Calculated properties

Compound, Case, Theory, Remark, Result
"V_As near the In0.5Ga0.5P/GaAs(001) interface, with the In0.5Ga0.5P pseudomorphic", "4.9-Å depth into GaAs relative to interface 1, bonded to 4 Ga atoms", HSE06 hybrid DFT, one site in one model, "net spin moment (charge state 0) 1 μB; shortest distance across the vacancy, Ga-Ga (charge state 0) 2.88 Å; largest Hirshfeld spin of one atom, on Ga (charge state 0) 0.31 μB"
Cu on In's site with added H near the interface of amorphous HfO2 on amorphous In2O3, 3.2 Å into the amorphous In2O3 from interface 1, HSE06 hybrid DFT, one site in one model; its depth differs with its charge, "net spin moment (charge state +2) 1 μB; largest Hirshfeld spin of one atom, on Cu (charge state +2) 0.70 μB"
oxygen interstitial near the heterointerface of an amorphous Al2O3 film on amorphous InGaZnO4, "6.0 Å into a-InGaZnO4 from interface 2, q = +2: 2 O neighbours, q = -2: 1 Ga + 3 In + 1 Zn neighbours", HSE06 hybrid DFT, one site in one model, "net spin moment (charge state -2) 0.00 μB; length of the O atom's shortest bond, to Zn (charge state -2) 2.018 Å; intrinsic atomic orbital (IAO) charge of the O atom (charge state -2) -0.95 e"
"near-interfacial V_O defect with one S atom added, a-SiO2 on a-InGaZnO4", "1.6 Å deep in a-SiO2, measured from interface 1", HSE06 hybrid DFT, one site in one model, "net spin moment (charge state 0) 0.00 μB; length of the S atom's shortest bond, to Si (charge state 0) 2.124 Å; intrinsic atomic orbital (IAO) charge of the S atom (charge state 0) -0.48 e"
Ga substituting for Hf near the a-HfO2/a-InGaZn4O7 interface, "a-HfO2 side, 6.0 Å from interface 2, site with 6 O nearest neighbors", HSE06 hybrid DFT, one site in one model, "net spin moment (charge state -1) 0.00 μB; length of the Ga atom's shortest bond, to O (charge state -1) 1.842 Å; intrinsic atomic orbital (IAO) charge of the Ga atom (charge state -1) 1.05 e"
an As vacancy near the interface of pseudomorphic In0.5Al0.5As on In0.5Ga0.5As(001), "2.2 Å into the In0.5Al0.5As from interface 1, at a site bonded to 2 Al + 2 In", HSE06 hybrid DFT, one site in one model, "net spin moment (charge state +3) 0.00 μB; shortest distance across the vacancy, In-In (charge state +3) 5.00 Å"
In adatom on freestanding monolayer 1T-SnSe2, -, HSE06 hybrid DFT, "such sites, shapes and spins missed their lab check", "net spin moment (charge +2) 1 μB; distance from the In atom to its nearest neighbour, Se (charge +2) 2.70 Å; height of the In atom above the sheet's outer atomic plane (charge +2) 1.64 Å; Bader charge of the In atom (charge +2) 0.93 e; net spin moment (charge +1) 0.0 μB; distance from the In atom to its nearest neighbour, Se (charge +1) 3.08 Å"
O on N's site with added H near the interface of Si3N4 on the polar faces of GaN, "3.9 Å into the GaN from interface 1, the Ga face, (0001), of GaN against Si3N4", HSE06 hybrid DFT, one site in one model, net spin moment (charge state 0) 0.00 μB
single F atom on a freestanding 1H-WSe2 monolayer with one Se vacancy in the top surface, at the saddle point for passage through the sheet, r2SCAN+rVV10, bonds of the sheet break open, net spin moment 1 μB
interstitial Ti near the interface of SiO2 on Si(001) (model 2), "1.0 Å into the Si from interface 1, bonded to 3 O + 1 Si at charge +2, bonded to 3 O + 1 Si at charge -1", HSE06 hybrid DFT, one site in one model, "net spin moment (charge state -1) 1 μB; length of the Ti atom's shortest bond, to O (charge state -1) 1.796 Å; intrinsic atomic orbital (IAO) charge of the Ti atom (charge state -1) 1.26 e; largest Hirshfeld spin of one atom, on Ti (charge state -1) 0.91 μB"
Mg on Ga's site with added H near the interface of Al2O3 on GaN(0001), "Ga-face GaN(0001)/Al2O3, interface no. 1, 6.2 Å on the GaN side", HSE06 hybrid DFT, one site in one model, net spin moment (charge state 0) 0.00 μB
V_O near an interface of Hf0.5Zr0.5O2/SiO2/Si(001), "0.1 Å into the amorphous Hf0.5Zr0.5O2 from interface 2, the first interface of SiO2 with Hf0.5Zr0.5O2, at a site bonded to 1 Si + 2 Zr", HSE06 hybrid DFT, one site in one model, "net spin moment (charge state -1) 1 μB; shortest distance across the vacancy, Si-Zr (charge state -1) 2.76 Å; largest Hirshfeld spin of one atom, on Zr (charge state -1) 0.27 μB"
silicon vacancy (V_Si) in the vicinity of the Si(001)-HfSiO4 interface, "4.6 Å into the silicon beneath its HfSiO4-covered top (001) surface (interface 1), position bonded to 4 Si", HSE06 hybrid DFT, one site in one model, "net spin moment (charge state +1) 1 μB; shortest distance across the vacancy, Si-Si (charge state +1) 2.74 Å; largest Hirshfeld spin of one atom, on Si (charge state +1) 0.43 μB"
missing In atom near the interface of an Al2O3 film on In0.5Ga0.5As(110), "7.0 Å deep in In0.5Ga0.5As at the lower interface 2, In0.5Ga0.5As(110)/Al2O3, 4 As neighbours", HSE06 hybrid DFT, one site in one model; the defect moves or rebonds away from this site, "net spin moment (charge state +2) 1 μB; shortest distance across the vacancy, As-As (charge state +2) 2.49 Å; largest Hirshfeld spin of one atom, on Ga (charge state +2) 0.39 μB"
"ordinary Si-Si bond with one extra N, near the interface of Si4O5N2 with Si(001)", 1.0 angstroms inside the silicon from interface 1, HSE06 hybrid DFT, one site in one model, "net spin moment (charge state -1) 0.00 μB; length of the N atom's shortest bond, to Si (charge state -1) 1.626 Å; intrinsic atomic orbital (IAO) charge of the N atom (charge state -1) -1.15 e"
Ga dangling bond with three N back-bonds plus an added Cl atom near the interface between Si3N4 and the polar faces of Al0.25Ga0.75N, "0.6 Å into Al0.25Ga0.75N from its metal-face (0001) plane, which forms interface 1 with Si3N4", HSE06 hybrid DFT, one site in one model; the passivant also bonds to other atoms, "net spin moment (charge state 0) 0.00 μB; length of the Cl atom's shortest bond, to Ga (charge state 0) 2.189 Å; intrinsic atomic orbital (IAO) charge of the Cl atom (charge state 0) -0.14 e"